Simulation summary

| crystal | space group | functional | spin splitting between the valence band edges [eV] | opposite-spin conduction band edge above the CBM [eV] |
|---|---|---|---|---|
| NpIn2NaBr6 | No. 146 | r2SCAN+U | 0.54 | 0.56 |